| compound | symmetry | system | theory | remark | Huang–Rhys factor on the q = -2 potential energy surface, starting from the q = -3 structure | energy of the effective phonon mode at charge -2, 1D configuration coordinate for the -2/-3 transition [meV] | Huang–Rhys factor on the q = -3 potential energy surface, starting from the q = -2 structure | energy of the effective phonon mode at charge -3, 1D configuration coordinate for the -2/-3 transition [meV] | emission linewidth at 0 K for hole capture by the -3 charge state [eV] |
|---|---|---|---|---|---|---|---|---|---|
| wurtzite beryllium oxide | P6₃mc | V_O, spin state with total moment 0 μB for defect charge -2 and 1 μB for defect charge -3 | HISS | a lower electronic state was found; one charge is never the lowest (negative U); one vibration describes it poorly; such values missed their lab check | 29 | 77 | 24 | 52 | 0.72 |